Computed values

| crystal | system | theory | remark | Cl 2p3/2 BE (vs. E_vac of the adsorbate-free surface, one-point calibration to experiment) [eV] |
|---|---|---|---|---|
| (0001) face of wurtzite-structure ZnO after hydroxylation, carrying 5.6 OH bridges per nm² | Cl atom (bonded to 2 Zn of the surface; one of 2 alike) of reacted BCl3 (split into BCl (on O) and 2 × Cl (on Zn)), at a coverage of 0.92/nm² | PBEsol ΔSCF on r²SCAN+rVV10 geometries | its lab check passed, but had no case like this; the slab has an unscreened polarization field; the slab's own field lowers the top's lines by roughly 0.2 eV against the substrate's; other products may be lower | 201.53 |